DFT results

[r2SCAN+D4] NaCl-type GeAs: net moment = 0.0 μB per atom